* isolated neutral Cl–Pt atom pair, lowest-lying state found, measured from the free-atom dissociation limit: scalar-relativistic PBE0 (remark: not checked against measurements; lacks spin-orbit coupling, which matters here) interaction energy (1 Å apart) 132.9 eV, interaction energy (1.1 Å apart) 81.61 eV, interaction energy (1.2 Å apart) 50.09 eV, interaction energy (1.3 Å apart) 30.18 eV, interaction energy (1.4 Å apart) 17.37 eV, interaction energy (1.5 Å apart) 9.106 eV
* clean TiN(100), inhibitor layer of bis(dimethylamino)dimethylsilane (bound by SiMe2(NMe2)2 → SiC4H12N* + C2H6N*), lateral cell area: 1.78 nm²: optB88-vdW//r2SCAN+rVV10 (remark: r2SCAN+rVV10 missed its lab check on layers' densities and losses) saturation coverage (until sites run out or further molecules gain over 0.5 eV less than the first) 1.1 molecules per nm²
* (10-10) surface of AlN with one NH<sub>2</sub> group bonded to each outermost aluminum and one hydrogen atom to each outermost nitrogen, band of the N-H stretch of hydrogen-bonded NH bonded to three Al (one mode per cell) at the reacting site after the step N-H* + Hf(NEtMe)4 → N-Hf(NEtMe)3* + HNEtMe, lateral cell size 0.9 nm²: rev-vdW-DF2 (remark: the product may have lower forms) mean length of the stretching bonds 1.046 Å
* GaP, Hf<sub>Ga</sub> center: DD-RSH-CAM distance from the Hf atom to its nearest neighbour, P (charge +1) 2.46 Å, displacement of the Hf atom from the lattice site (charge +1) 0.13 Å, distance from the Hf atom to its nearest neighbour, P (charge 0) 2.46 Å, displacement of the Hf atom from the lattice site (charge 0) 0.02 Å, distance from the Hf atom to its nearest neighbour, P (charge -1) 2.45 Å, displacement of the Hf atom from the lattice site (charge -1) 0.06 Å
* bixbyite In<sub>2</sub>O<sub>3</sub> (Ia-3), Mg<sub>In</sub> center, charge +1, spin 1, on the In site with 6 O at a mean 2.19 Å, about C1 symmetry, nucleus: O with 1 Mg at 2.20 Å and 2 In at 2.20 to 2.30 Å, with the most spin: DFT-HSE06 (remark: a lower, rearranged state exists) isotropic ¹⁷O hyperfine coupling a -20.8 MHz, axial ¹⁷O hyperfine coupling b (A∥ = a + 2b) -59.2 MHz, quadrupole coupling eQVzz/h of ¹⁷O -14.0 MHz, field-gradient asymmetry η 0.15, net spin on the atom (in its Voronoi cell) 0.798 electrons, net s spin on the atom (in its PAW sphere) 0.011 electrons
* 4H-SiC, F<sub>C</sub>–V<sub>Si</sub> pair, polytype: 4H, defect charge: 0, total spin: 1/2, C site: hexagonal, Si site: quasi-cubic, approx. defect point group: C1: DD-PBE0 on HSE06 geometries net spin on all the C atoms 0.96 electrons, net spin on all the F atoms 0.00 electrons, net spin on all the Si atoms 0.04 electrons
* aqueous half-reaction [Cu(OH)3(H2O)] + e⁻ ⇌ [Cu(OH)3(H2O)]⁻: LC-ωPBE-D3(BJ)/SMD//B3LYP-D4 with no outer waters and a literature proton hydration energy (remark: the same calculation in ωB97M-V/SMD missed its lab check; the method's mean absolute error on like measurements is 0.44 V) standard reduction potential vs SHE 1.30 V
* reaction Rh(acac)(CO)2* → Rh(CH3C(O)CHC(CH2)O)(CO)2* + H* on Rh(111) precovered with 5.1 O per nm², 1.57 nm² cell, acac: acetylacetonate: optB88-vdW//rev-vdW-DF2 (remark: the same calculation in rev-vdW-DF2 missed its lab check on clean surfaces' barriers) activation barrier from the adsorbed reactant 0.57 eV, energy of the transition state relative to the gas-phase reactant -2.06 eV, energy of the transition state less that on the clean surface, both relative to the gas 0.78 eV
* AlAs, Sb<sub>As</sub> center: DFT-r2SCAN Bader charge of the Sb atom (defect charge 0) -1.95 e
* oxidation of the Si–Ge bond in Si(GeH<sub>3</sub>)(OH)<sub>2</sub>-GeH<sub>3</sub> (a cluster model of SiGe) by aqueous H<sub>2</sub>O<sub>2</sub> in the presence of HF, 3 additional explicit water molecules, 1 M preassociated etchant, stepwise oxidation: r2SCAN-D4/SMD//B3LYP-D4 (remark: this method missed its lab check; ωB97M-V's barriers for Ge and SiGe are far above those from measured etch rates) Gibbs energy barrier at 25 °C (largest rise from the reactants or any minimum reached first) 68.0 kJ/mol, log10 of the Eyring rate per bond in s⁻¹ (25 °C, 1 mol/L of preassociated etchant) 0.9
* unimolecular gas-phase decomposition of SiH<sub>2</sub>(NH<sub>2</sub>) to SiH<sub>2</sub> + NH<sub>2</sub>: CCSD(T)//ωB97X-D3(BJ) (remark: not checked against measurements) bond dissociation energy at 0 K 3.41 eV
* amorphous gallium-zinc oxide (5:1 Ga:Zn), O atom (neighbours Ga at 1.77 Å (which has 4 O), Ga at 1.79 Å (4 O)), quenched sample no. 2, free of defects: DFT-r2SCAN (remark: not checked against measurements; a learned potential made the glass) initial-state O 1s binding-energy shift (relative to its element's mean in the defect-free film) -0.91 eV
* bare Mo(110), reaction Mo(MeCp)(CO)2(NO) → O* + C8H7MoNO2* (Mo(MeCp)(CO)2(NO) = dicarbonyl(methylcyclopentadienyl)(nitrosyl)molybdenum) at a full inhibitor layer of acetic acid (bound by AcOH → C2H3O* + O* + ½ H2; 3.9 per nm²), 1.54 nm² cell: optB88-vdW//r2SCAN+rVV10 (remark: not checked against measurements) reaction energy (from the separated reactants to the adsorbed products) -4.07 eV
* CoSi<sub>2</sub> (Fm-3m), Cl<sub>Si</sub> center: r2SCAN + defect scattering theory (remark: not checked against measurements) residual resistivity in the dilute limit 8.58 μΩ cm per at.%
* Si, Ge<sub>Si</sub>–H<sub>i</sub> pair, charge 0, spin 1/2, about C3v symmetry, nucleus: Ge with 1 H at 1.71 Å and 3 Si at 2.36 Å, part of the defect and with the most spin: PBEsol on HSE06 geometries (remark: this charge is never the stable one; probably depends on the cell's size; the isotropic part lacks core polarization) isotropic ⁷³Ge hyperfine coupling a -23.9 MHz, axial ⁷³Ge hyperfine coupling b (A∥ = a + 2b) -7.53 MHz
* α-quartz SiO<sub>2</sub>(0001) slab terminated with 9.7 fluorine atoms per nm², etch step (*O)2SiF2 + CHF3(g) → (*O)SiF3 + *OCHF2 (CHF3 breaking the Si-O back bond), periodic slab with a lateral area of 1.44 nm²: r2SCAN+rVV10 (remark: one edge is a state of the slab's back) highest occupied level of the slab (before the step, relative to vacuum) -9.36 eV, lowest unoccupied level of the slab (before the step, relative to vacuum) -2.79 eV